Calculated properties

LDA predicts that TiMoTe₄ [P6̄m2] has a density of states within about 0.2 eV of the Fermi level of 0.369 states/eV per atom.
PBE predicts that FeNi₂Ge [P4/mmm] (biaxial ε_∥ = -1%, (001) plane) (remark: not the ground state) has a density of states within about 0.2 eV of the Fermi level of 0.724 states/eV per atom, a mean Fermi velocity of 2.190 10⁵ m/s, a spin polarisation near the Fermi level of -52.82 %, a largest spin moment on one atom of 2.153 μB, an energy relative to the unstrained cell of 2.120 meV/atom and a mean in-plane stress, positive in tension of -2.818 GPa.
WC predicts that beta-Ti has a density of states within about 0.2 eV of the Fermi level of 2.171 states/eV per atom and a mean Fermi velocity of 3.079 10⁵ m/s.
PBE predicts that SiSI₂ [C2/m] has a density of states within about 0.2 eV of the Fermi level of 0.442 states/eV per atom.
AM05 predicts that Ru2IrNi [Pmm2] (+1% uniaxial strain along [100]) has a density of states within about 0.2 eV of the Fermi level of 1.178 states/eV per atom and a mean Fermi velocity of 3.113 10⁵ m/s.
PBE gives IrCu [P6̄m2] (biaxial ε_∥ = +1.5%, (0001) plane) a density of states within about 0.2 eV of the Fermi level of 1.325 states/eV per atom, a mean Fermi velocity of 2.739 10⁵ m/s and an energy relative to the unstrained cell of 8.323 meV/atom.
In the lab, Fe (Fm-3m) shows an ordered moment of 0.7 μB (fcc, for Fe, metastable fcc phase). r2SCAN predicts that fcc Fe [Fm3̄m] (remark: not the ground state) has a density of states within about 0.2 eV of the Fermi level of 0.812 states/eV per atom, a mean Fermi velocity of 4.366 10⁵ m/s, a spin polarisation near the Fermi level of -68.26 % and a largest spin moment on one atom of 2.878 μB.
r2SCAN gives Fe₃Co₂Ni [P4/mmm] (biaxial ε_∥ = +3%, (001) plane) a density of states within about 0.2 eV of the Fermi level of 0.809 states/eV per atom, a spin polarisation near the Fermi level of -64.99 % and a largest spin moment on one atom of 3.084 μB.
r2SCAN gives ordered Hf₀.₇₅Ti₀.₂₅B [Cmmm] (cell parameters taken from Hf₃TiC₄) a density of states within about 0.2 eV of the Fermi level of 0.428 states/eV per atom.
PBE gives ordered Co₂Hf₀.₅Zr₀.₅Si₂ [C2/m] a density of states within about 0.2 eV of the Fermi level of 0.544 states/eV per atom.
PBE+SOC gives CsCl-type ZrCu (biaxial ε_∥ = +1.5%, (001) plane) a density of states within about 0.2 eV of the Fermi level of 1.390 states/eV per atom and a mean Fermi velocity of 2.941 10⁵ m/s.
r2SCAN gives CoNiSi2 [P21] (-3.6% uniaxial strain along [100]) a density of states within about 0.2 eV of the Fermi level of 0.363 states/eV per atom.
PBE predicts that ordered Hf₀.₅Zr₀.₅Si [Pmc2₁] (biaxial ε_∥ = -0.8%, (010) plane) has a density of states within about 0.2 eV of the Fermi level of 0.251 states/eV per atom, an energy relative to the unstrained cell of 2.225 meV/atom and a mean in-plane stress, positive in tension of -2.561 GPa.
PW91 predicts that HfRhGe [P6̄2m] has a density of states within about 0.2 eV of the Fermi level of 0.652 states/eV per atom.
PBEsol predicts that AuCuIn₂Sn₆ [C2] (remark: doubtful) has a density of states within about 0.2 eV of the Fermi level of 0.405 states/eV per atom.
PBE predicts that TiAg₃ [Pm3̄m] has a density of states within about 0.2 eV of the Fermi level of 1.383 states/eV per atom, a mean Fermi velocity of 2.441 10⁵ m/s, a spin polarisation near the Fermi level of 56.72 %, a shear modulus (Hill average) of 16.88 GPa, a Young's modulus (Hill average) of 47.73 GPa and an elastic constant C11 of 97.98 GPa.
LDA gives CuBiF₄ [Cmmm] (pressure: 12 GPa) (remark: doubtful) a density of states within about 0.2 eV of the Fermi level of 0.271 states/eV per atom.
PBE predicts that CdMn₃Te₄ [P3̄m1] (pressure: 6 GPa) has a density of states within about 0.2 eV of the Fermi level of 0.413 states/eV per atom, a spin polarisation near the Fermi level of 16.03 % and a largest spin moment on one atom of 3.769 μB.
PBE predicts that MoFe2B4 [Immm] (+2.25% biaxial strain in the (100) plane, other dimensions held) has a density of states within about 0.2 eV of the Fermi level of 0.538 states/eV per atom, a spin polarisation near the Fermi level of -60.36 %, a largest spin moment on one atom of 0.804 μB and a mean in-plane stress, positive in tension of 14.78 GPa.
LDA predicts that Mn₃ZnTe₄ [P4̄3m] has a density of states within about 0.2 eV of the Fermi level of 0.896 states/eV per atom, a spin polarisation near the Fermi level of -60.05 % and a largest spin moment on one atom of 4.007 μB.
PBEsol gives Ag₅CuSn₂ [Pm] a density of states within about 0.2 eV of the Fermi level of 0.262 states/eV per atom.
rev-vdW-DF2 gives ZrHfCN [Cm] (on the lattice of TiHfCN) a density of states within about 0.2 eV of the Fermi level of 0.220 states/eV per atom.
r2SCAN+D3(BJ) predicts that In [Im-3m] has a density of states within about 0.2 eV of the Fermi level of 0.449 states/eV per atom, a mean Fermi velocity of 15.85 10⁵ m/s, an elastic constant C11 of 38.85 GPa, an elastic constant C12 of 46.61 GPa and an elastic constant C44 of 7.22 GPa.
SCAN gives LuIn₃ [Pm3̄m] a density of states within about 0.2 eV of the Fermi level of 0.405 states/eV per atom.
PBE+D3 gives CdSnSeTe [Pmm2] a density of states within about 0.2 eV of the Fermi level of 0.137 states/eV per atom.
PBE gives LiCuInS₃ [Imm2] (pressure: 4.5 GPa) a density of states within about 0.2 eV of the Fermi level of 0.373 states/eV per atom.
rev-vdW-DF2 gives VFeS₂F₂ [Pmm2] a density of states within about 0.2 eV of the Fermi level of 0.789 states/eV per atom, a spin polarisation near the Fermi level of -9.23 % and a largest spin moment on one atom of 2.213 μB.
LDA gives W₂CrN₃ [P6̄m2] (pressure: 4 GPa) a density of states within about 0.2 eV of the Fermi level of 0.627 states/eV per atom.
LDA predicts that BiGaSb₂Te₆ [R3m] has a density of states within about 0.2 eV of the Fermi level of 0.207 states/eV per atom.
PBEsol gives ordered FeS₀.₅Se₀.₅ [P6̄m2] a density of states within about 0.2 eV of the Fermi level of 0.991 states/eV per atom.
PW91 predicts that ordered Ta₀.₅Nb₀.₅N [Pmma] (+0.5% [010] uniaxial strain) has a density of states within about 0.2 eV of the Fermi level of 0.183 states/eV per atom.
LDA predicts that Ge₂Au₂Te₅ [P3̄m1] (cell parameters taken from Ge₂V₂Te₅) has a density of states within about 0.2 eV of the Fermi level of 0.458 states/eV per atom.